According to r2SCAN on r2SCAN+rVV10 geometries, intact adsorbed Hf(MeCp)2Me(OMe) on SiO2 (amorphous, Si-CH3 coverage 4.1 nm⁻²) (coverage 0.69 per nm²) (remark: one small patch, and a learned potential made the glass) has a shift of the vacuum level by the adsorbate (relative to the adsorbate-free surface) of 0.37 eV. According to r2SCAN on r2SCAN+rVV10 geometries, reacted CF3COOH (split into C2F3O2 (on Al) and H (on O)) on Al2O3 (amorphous, 7.2 surface OH per nm²) (coverage 0.90 per nm²) (remark: one small patch, and a learned potential made the glass; the surface is metastable, as it has a lower form; other products may be lower) has a shift of the vacuum level by the adsorbate (relative to the adsorbate-free surface) of 0.12 eV. At the r2SCAN on r2SCAN+rVV10 geometries level, reacted RuO4 (split into Ru (on Si) and 4 × O (on Si)) on Cl-terminated Si(100)-(2×1) (one Cl per dimer atom) (coverage 0.85 per nm²) (remark: other products may be lower) shows a shift of the vacuum level by the adsorbate (relative to the adsorbate-free surface) of -0.38 eV. According to r2SCAN on r2SCAN+rVV10 geometries, the adsorbed product of the step O-Hf(NEt2)3* + H2O → O-Hf(NEt2)2(OH)* + HNEt2 (earlier: Hf(NEt2)4 binds at O-H and loses NEt2 as HNEt2) on monoclinic HfO2(-111) hydroxylated to 2.3 bridged and 2.3 terminal OH groups/nm² (coverage 0.76 per nm²) (remark: the product may have lower forms) has a shift of the vacuum level by the adsorbate (relative to the adsorbate-free surface) of -0.66 eV. According to r2SCAN on r2SCAN+rVV10 geometries, reacted SiH3(NiPr2) (split into C6H16NSi (on Ga and O) and H (on Zn)) on bare a-InGaZnO4 (coverage 0.86 per nm²) (remark: one small patch, and a learned potential made the glass; other products may be lower) has a shift of the vacuum level by the adsorbate (relative to the adsorbate-free surface) of -1.29 eV. At the r2SCAN on r2SCAN+rVV10 geometries level, intact adsorbed AlCl3 on NH2/NH-terminated a-Si3N4 (4.3 NH2 nm⁻², 4.3 NH nm⁻²) (coverage 0.86 per nm²) (remark: one small patch, and a learned potential made the glass; the surface is metastable, as it has a lower form) shows a shift of the vacuum level by the adsorbate (relative to the adsorbate-free surface) of 1.59 eV. According to r2SCAN on r2SCAN+rVV10 geometries, intact adsorbed AlMe3 on hydroxylated MgO(111), with 13.1 bridging OH per nm² (coverage 1.09 per nm²) has a shift of the vacuum level by the adsorbate (relative to the adsorbate-free surface) of 1.97 eV.